DFT results

We ran r²SCAN on a metal with a share of the trapped electrons at interstitial H (charge -1; with two electrons trapped on metals) in amorphous oxide with a metal composition of In:Ga:Zn = 5:1:6 (remark: such values missed their lab check; a learned potential made the glass; most sites may ionize in a larger cell; some sites aren't minima in HSE06; most sites include a lasting rearrangement of the glass; most sites are probably less stable than at charge +1) and found that its magnitude of the ⁶⁷Zn quadrupole coupling constant C_Q, averaged over 12 sites where the metal is Zn is 17.0 MHz, its ⁶⁷Zn C_Q magnitude (min of 12 Zn sites) is 10.1 MHz, its upper end of the range of ⁶⁷Zn C_Q magnitudes across 12 sites occupied by zinc is 23.0 MHz and its 1σ spread in the magnitude of C_Q(⁶⁷Zn) across 12 Zn sites is 4.3 MHz.
We ran LAK on r2SCAN geometries on the nearest metal to an H on metal at an O vacancy holding two H (charge 0) in amorphous oxide with a metal composition of In:Ga:Zn = 3:1:2 (remark: such values missed their lab check; a learned potential made the glass; some sites include a lasting rearrangement of the glass) and found that its magnitude of the ⁶⁷Zn quadrupole coupling constant C_Q, averaged over 5 sites where the metal is Zn is 23.0 MHz, its ⁶⁷Zn C_Q magnitude (min of 5 Zn sites) is 10.9 MHz, its upper end of the range of ⁶⁷Zn C_Q magnitudes across 5 sites occupied by zinc is 36.1 MHz and its 1σ spread in the magnitude of C_Q(⁶⁷Zn) across 5 Zn sites is 9.7 MHz.
We ran LAK on r2SCAN geometries on the nearest metal to an H on metal at an O vacancy holding one H (charge +1) in amorphous oxide with a metal composition of In:Ga:Zn = 1:1:2 (remark: such values missed their lab check; a learned potential made the glass; some sites include a lasting rearrangement of the glass) and found that its magnitude of the ⁶⁷Zn quadrupole coupling constant C_Q, averaged over 12 sites where the metal is Zn is 23.3 MHz, its ⁶⁷Zn C_Q magnitude (min of 12 Zn sites) is 13.0 MHz, its upper end of the range of ⁶⁷Zn C_Q magnitudes across 12 sites occupied by zinc is 40.2 MHz, its 1σ spread in the magnitude of C_Q(⁶⁷Zn) across 12 Zn sites is 7.2 MHz, its magnitude of the ⁷¹Ga quadrupole coupling constant C_Q, averaged over 9 sites where the metal is Ga is 12.6 MHz and its absolute ⁷¹Ga C_Q (lowest of 9 sites where that metal is Ga) is 6.3 MHz.
We ran r²SCAN on a metal with a share of the trapped electrons at an O vacancy (charge 0) in amorphous oxide with a metal composition of In:Ga:Zn = 2:1:1 (remark: such values missed their lab check; a learned potential made the glass; some sites may ionize in a larger cell) and found that its magnitude of the ⁶⁷Zn quadrupole coupling constant C_Q, averaged over 6 sites where the metal is Zn is 22.6 MHz, its ⁶⁷Zn C_Q magnitude (min of 6 Zn sites) is 14.6 MHz, its upper end of the range of ⁶⁷Zn C_Q magnitudes across 6 sites occupied by zinc is 44.8 MHz, its 1σ spread in the magnitude of C_Q(⁶⁷Zn) across 6 Zn sites is 11.3 MHz, its magnitude of the ⁷¹Ga quadrupole coupling constant C_Q, averaged over 21 sites where the metal is Ga is 19.4 MHz and its absolute ⁷¹Ga C_Q (lowest of 21 sites where that metal is Ga) is 11.7 MHz.
When a metal with a share of the trapped electrons at an O vacancy (charge 0) in amorphous In-Ga-Zn oxide (In:Ga:Zn = 1:2:1) is calculated with r²SCAN (remark: such values missed their lab check; a learned potential made the glass; some sites include a lasting rearrangement of the glass), the magnitude of the ⁶⁷Zn quadrupole coupling constant C_Q, averaged over 5 sites where the metal is Zn is 17.2 MHz, the ⁶⁷Zn C_Q magnitude (min of 5 Zn sites) is 9.6 MHz, the upper end of the range of ⁶⁷Zn C_Q magnitudes across 5 sites occupied by zinc is 27.9 MHz, the 1σ spread in the magnitude of C_Q(⁶⁷Zn) across 5 Zn sites is 7.1 MHz, the magnitude of the ⁷¹Ga quadrupole coupling constant C_Q, averaged over 38 sites where the metal is Ga is 19.2 MHz and the absolute ⁷¹Ga C_Q (lowest of 38 sites where that metal is Ga) is 6.2 MHz.
When the nearest metal to an H on metal at interstitial H (charge -1) in amorphous Ga-Zn-O with Ga:Zn = 1:1 is calculated with r²SCAN (remark: such values missed their lab check; a learned potential made the glass; some sites aren't minima in HSE06; some sites include a lasting rearrangement of the glass; most sites probably have a lower form), the magnitude of the ⁶⁷Zn quadrupole coupling constant C_Q, averaged over 25 sites where the metal is Zn is 22.9 MHz, the ⁶⁷Zn C_Q magnitude (min of 25 Zn sites) is 12.5 MHz, the upper end of the range of ⁶⁷Zn C_Q magnitudes across 25 sites occupied by zinc is 35.1 MHz, the 1σ spread in the magnitude of C_Q(⁶⁷Zn) across 25 Zn sites is 5.9 MHz, the size of the quadrupole coupling C_Q of ⁶⁷Zn, mean over the 17 sites where it's bonded to 3 O and 1 H is 23.7 MHz and the size of the quadrupole coupling C_Q of ⁶⁷Zn, mean over the 8 sites where it's bonded to 4 O and 1 H is 21.2 MHz.
We ran HSE06 on r2SCAN geometries on the metal atom (of those within 4 Å) whose 1s level changes most at interstitial H (charge +1) in amorphous oxide with a metal composition of In:Ga:Zn = 1:4:1 (remark: such values missed their lab check; a learned potential made the glass; some sites include a lasting rearrangement of the glass) and found that its magnitude of the ⁶⁷Zn quadrupole coupling constant C_Q, averaged over 5 sites where the metal is Zn is 25.2 MHz, its ⁶⁷Zn C_Q magnitude (min of 5 Zn sites) is 10.2 MHz, its upper end of the range of ⁶⁷Zn C_Q magnitudes across 5 sites occupied by zinc is 44.6 MHz, its 1σ spread in the magnitude of C_Q(⁶⁷Zn) across 5 Zn sites is 14.3 MHz, its magnitude of the ⁷¹Ga quadrupole coupling constant C_Q, averaged over 24 sites where the metal is Ga is 20.0 MHz and its absolute ⁷¹Ga C_Q (lowest of 24 sites where that metal is Ga) is 10.8 MHz.
We ran HSE06 on r2SCAN geometries on the nearest metal to an H on metal at interstitial H (charge -1) in amorphous In-Ga-Zn oxide (In:Ga:Zn = 1:1:4) (remark: such values missed their lab check; a learned potential made the glass; some sites include a lasting rearrangement of the glass; most sites probably have a lower form) and found that its magnitude of the ⁶⁷Zn quadrupole coupling constant C_Q, averaged over 17 sites where the metal is Zn is 20.3 MHz, its ⁶⁷Zn C_Q magnitude (min of 17 Zn sites) is 6.1 MHz, its upper end of the range of ⁶⁷Zn C_Q magnitudes across 17 sites occupied by zinc is 36.7 MHz, its 1σ spread in the magnitude of C_Q(⁶⁷Zn) across 17 Zn sites is 8.2 MHz, its size of the quadrupole coupling C_Q of ⁶⁷Zn, mean over the 14 sites where it's bonded to 3 O and 1 H is 20.5 MHz and its size of the quadrupole coupling C_Q of ⁶⁷Zn, mean over the 3 sites where it's bonded to 4 O and 1 H is 19.1 MHz.